First-principles data

When In4AuSb5 [R3m] is calculated with DFT (PBE), the N(E) within ~0.2 eV of E_F is 0.436 states/eV per atom.

We ran DFT-LDA on Pb2TiVO6 [P4/mmm] and found that its N(E) within ~0.2 eV of E_F is 0.260 states/eV per atom, its spin polarisation near the Fermi level is 48.28 % and its maximum atom-resolved spin moment is 0.649 μB.

When IrNiRu2 [Pmm2, #25] (uniaxial [100] strain of +1.5%) is calculated with AM05, the N(E) within ~0.2 eV of E_F is 1.168 states/eV per atom and the ⟨v_F⟩ is 3.125 10⁵ m/s.

When Na2PbSn [P63/mmc] is calculated with DFT (PBEsol) (remark: doubtful), the N(E) within ~0.2 eV of E_F is 0.376 states/eV per atom.